DFT results

crystal & space group & system & theory & remark & result & expt. \\
\hline
Zr₆PtSb₂ & P-62m, No. 189 & - & GGA-PBEsol & - & formation energy per atom -0.78 eV/atom & - \\
TiHfAu & P4/nmm, No. 129 & - & GGA-PBEsol & - & formation energy per atom -0.28 eV/atom & - \\
FeMn2Pt2Ni4 & Immm & - & BEEF-vdW & not the ground state & electronic DOS in a window of about ±0.4 eV centered on the Fermi energy 1.286 states/eV per atom; DOS spin polarization near E_F 2.11 %; largest on-site spin moment 3.096 μB & - \\
LaSc2In2N5 & C2/m & - & PET-OMAD-S (machine-learned potential) & - & K_0 146 GPa & - \\
V2AgPd5 & I4/mmm & - & SevenNet-l3i5 (machine-learned potential) & not the ground state & arithmetic mean of the Voigt and Reuss shear moduli 56.08 GPa; E_VRH 150.8 GPa; elastic tensor component C11 247.8 GPa; elastic tensor component C12 89.96 GPa; elastic tensor component C13 141.9 GPa; elastic tensor component C33 213.7 GPa & - \\
Zr2Co2BiSb & P-4m2 & 1 + 1 superlattice & PET-OMat-S (machine-learned potential) & - & direction-averaged lattice contribution to the thermal conductivity at 300 K 13.93 W/m-K; lattice thermal conductivity perpendicular to the c axis at 300 K 14.16 W/m-K; c-axis phonon thermal conductivity κ_ph at T = 300 K 13.48 W/m-K; direction-averaged lattice contribution to the thermal conductivity at 300 K with every element isotopically pure 14.28 W/m-K & - \\
AgCuZn₂ & Pmm2, No. 25 & - & r²SCAN & - & electron-phonon mass enhancement parameter λ 0.375; electron mean free path at 300 K 15.45 nm & - \\
CsCdSb & P4/nmm, No. 129 & - & GGA-PBEsol & - & K_0 19 GPa & - \\
CaMgPt₂Al & I-4m2, No. 119 & - & GGA-PBEsol & - & formation energy per atom -0.85 eV/atom & - \\
TaAlN & P4/nmm, No. 129 & - & GGA-PBEsol & - & lowest zone-center optical phonon frequency (negative if imaginary) 89.52 cm^-1 & - \\
HfTaPd₁₀ & C2/m, No. 12 & - & TM & - & formation energy per atom -0.50 eV/atom & - \\
SbSeS & Cm, No. 8 & - & r2SCAN+rVV10 & doubtful: it includes the strain energy of another functional's geometry & energy relative to the composition-weighted average of SbSe₂ and SbS₂ in their C2/m forms 9.789 meV per atom & - \\
wurtzite CdSe & P63mc & - & PET-OMat-S+D3(BJ) (machine-learned potential) & - & direction-averaged lattice contribution to the thermal conductivity at 300 K 7.392 W/m-K; lattice thermal conductivity perpendicular to the c axis at 300 K 6.984 W/m-K; c-axis phonon thermal conductivity κ_ph at T = 300 K 8.209 W/m-K; direction-averaged lattice contribution to the thermal conductivity at 300 K with every element isotopically pure 7.607 W/m-K & thermal conductivity = 9 W/(m K) (300 K, approximate), thermal conductivity = 6.2 W/(m K) (hexagonal, point group 6mm, single crystal, in the basal plane, 293 K), thermal conductivity = 6.9 W/(m K) (hexagonal, single crystal, along c) \\
Pb₄SbSe₂Br & I4/mmm, No. 139 & - & GGA-PBEsol & - & K_0 45 GPa & - \\
SrBiSe3 & C2/m & - & r²SCAN & - & lowest zone-center optical phonon frequency (negative if imaginary) 39.60 cm^-1 & - \\
LaTi2InC & P4/mmm & - & GGA-PBEsol & - & magnetic moment per atom 0.12 μB/atom & - \\